Within r2SCAN, an In atom (with a share of the trapped electrons; neighbours O at 2.13, 2.15, 2.18 and 2.53 Å; nearest metal In at 2.82 Å; 3.31 Å from the defect) at interstitial H (charge -1; as a hydroxyl; nearest metals In at 2.3 Å, Ga at 2.5 Å, In at 2.5 Å, Ga at 2.8 Å and Zn at 3.0 Å) in a-InGaZnO$_{4}$ model prepared by cooling at 3 K/ps (remark: such values missed their lab check, which had only other elements; a learned potential made the glass; metals trap two of the electrons, and in HSE06 such forms are almost never as stable as charge +1) is found to have a ¹¹⁵In NMR quadrupolar coupling parameter C_Q of 377 MHz and an asymmetry parameter of the nuclear quadrupole interaction of 0.38.